cubic PbS2 (lead disulfide) (Fd-3m, #227) by optPBE-vdW => lowest ω_opt(Γ) (< 0 if imaginary) 26.74 cm-1
monoclinic CdHgTeSe (Cm, #8), with the lattice vectors of MgHgTeSe by PET-MAD-S 1.6 (machine-learned potential) => lowest ω_opt(Γ) (< 0 if imaginary) 14.30 cm-1
tetragonal BaAu2O4 (I4_1/a, #88), +1.2% uniaxial strain parallel to [001] by r2SCAN (remark: without LO-TO splitting) => highest optical phonon frequency at Γ 615 cm-1
trigonal Hf2SnS4Se2 (P-3m1, #164), applied [0001]–[1-100] shear of +3.6% by DD-r2SCANH => theoretical minimum vertical band gap 2.005 eV
L12 Pt3Ti (Pm-3m) by WC => Fermi-surface average of v_F 2.490 10⁵ m/s
orthorhombic K2PdTe2 (Immm, #71) by PBEsol => maximum zone-centre phonon frequency ω_max of the modelled cell 202.8 cm-1
MgScCo2Ni2 (Imm2) by r2SCAN+rVV10 => average volume per atom 13.2 Å^3/atom
Sr3Zn2P4 (C2/m) by r2SCAN => lowest ω_opt(Γ) (< 0 if imaginary) 87.33 cm-1
HfAuIn (F-43m) by TPSSh => theoretical minimum vertical band gap 1.085 eV
orthorhombic AgInSb (Ima2, #46) by PET-OMAD-S (machine-learned potential) => G_Hill 15.26 GPa, polycrystalline Young's modulus (Hill) 42.60 GPa, VRH Poisson's ratio 0.396, v_L (polycrystal) 3.232 km/s, v_t (polycrystal) 1.343 km/s, θ_D from the mean sound velocity 160.2 K
monoclinic SrLi2GeS2Se2 (C2, #5), (001) in-plane biaxial strain of -1% by PET-OMat-S+D3(BJ) (machine-learned potential) => E_strained − E_unstrained 1.247 meV per atom, half-trace of the in-plane stress tensor (compression negative) -0.920 GPa
NiAl2 (P-62m) by MACE-MPA-0 (machine-learned potential) => ΔH_f -0.46 eV atom⁻¹
Ta2W2Ru (I4/mmm) by r2SCAN => average DOS within approximately ±0.2 eV of the Fermi level 0.679 states/eV per atom, directionally averaged bare plasma frequency 4.737 eV, ω_p (basal plane) 5.004 eV, c-axis unscreened plasma energy 4.151 eV, ρ_0λ averaged over transport directions 11.97 10⁻¹⁶ Ω m², in-plane ρλ product 10.57 10⁻¹⁶ Ω m²
CaGa4P4S (R3m) by RS-DDH => theoretical minimum vertical band gap 1.695 eV
CuPt-ordered GaAlAs2 by r2SCAN => ΔH_f -0.54 eV atom⁻¹
Cd2SnGeAs4 (I-4) by r2SCANh+SOC => theoretical minimum vertical band gap 0.357 eV
tetragonal PtB (platinum monoboride) (I4/mmm, #139) by TPSS => theoretical VBM–CBM gap 0.00 eV
rhombohedral Tl2CdPbBr6 (R3, #146) by MS0 (remark: doubtful: it includes the strain energy of another functional's geometry) => ΔH_f -0.93 eV atom⁻¹
hexagonal MnCuGa (P6_3/mmc, #194), (11-20) in-plane biaxial strain of +0.8% by SevenNet-l3i5 (machine-learned potential) => lowest ω_opt(Γ) (< 0 if imaginary) 43.66 cm-1
hexagonal BaBr2 (P-62m), -1.5% uniaxial strain along [1-100] by QSGW => theoretical VBM–CBM gap 6.65 eV
CsK2I3 (P-3m1) by LDA (remark: without LO-TO splitting) => highest optical phonon frequency at Γ 143 cm-1
BaNiAs2 (Cmcm) by HSE06 => lowest ω_opt(Γ) (< 0 if imaginary) 63.17 cm-1
cubic MgPbF6 (Fm-3m, #225) by optB88-vdW (remark: doubtful) => hole effective mass (harmonic mean over directions) 3.181 mₑ
cubic Zr3PbO8 (P-43m, #215) by PBEsol => m_e* 1.01 mₑ
cubic Ca2HgPb (Fm-3m, #225), with the lattice vectors of Ca2HgGe by r2SCAN-L => theoretical VBM–CBM gap 0.00 eV
cubic ZrAuAl (F-43m, #216), (001) in-plane biaxial strain of -1% by HSE06 => theoretical VBM–CBM gap 0.78 eV
orthorhombic InAlN2 (Pmc2_1, #26), (010) in-plane biaxial strain of -1.6% by r2SCAN => a 3.241 angstrom, lattice constant b 5.843 angstrom, c-axis length 5.288 angstrom, calculated density 5.630 g cm⁻³, mean nearest-neighbor separation 1.944 angstrom, shortest In nearest-neighbour distance 2.122 angstrom
tetragonal Li5PO (P4/mmm, #123) by DD-PBE0 => theoretical VBM–CBM gap 1.70 eV
tetragonal BaSrLa4Ca2O10 (I422, #97) by PBEsol => average volume per atom 16.1 Å^3/atom
tetragonal Ba3SrCl4Br4 (I4mm, #107) by r2SCAN => ΔH_f -2.77 eV atom⁻¹
Rb2CaMgF6 (Fm-3m) by PBEsol (remark: doubtful) => hole effective mass (harmonic mean over directions) 3.172 mₑ
tetragonal ScZr4Cu (P4/mmm, #123) by rVV10 => average volume per atom 21.7 Å^3/atom